Computed values

With DD-PBE0 on HSE06 geometries, we obtain for the Fe_{Si} defect in beta-trisilicon tetranitride (charge -1, spin 5/2, about Cs symmetry, nucleus: N with 2 Si at 1.68 Å and 1 Fe at 1.90 Å, 1.9 Å from the atom with the most spin) a ¹⁴N Fermi contact hyperfine constant of 5.53 MHz, a ¹⁴N anisotropic hyperfine constant b (A∥ = a + 2b) of -0.95 MHz, a ¹⁴N nuclear quadrupole coupling constant of -1.30 MHz and a spin-up minus spin-down electron count in the atom's Voronoi cell of 0.177 electrons.